Compound & Case & Method & Remark & Fermi contact term for ⁶⁹Ga [MHz] & Dipolar hyperfine coupling T(⁶⁹Ga) (A∥ = A$_{iso}$ + 2T) [MHz] \\
\hline
hexagonal GaN & point defect Pt$_{\mathrm{Ga}}$, charge +2, spin 1/2, about Cs symmetry, nucleus: Ga with 4 N at 1.92 to 2.01 Å, 3.21 Å from the atom with the most spin, mean of 4 alike & r²SCAN on HSE06 geometries & the isotropic part lacks core polarization; in a test radical the isotropic part was over 25% off the all-electron value & -18.2 & -0.98 \\